Q: What does LDA give for a freestanding sheet of lead selenide (PbSe) (double layer, interlayer rotation 180°, Pb–Pb eclipsed across the interface) (remark: doubtful)?
A: The electron affinity is 5.64 eV.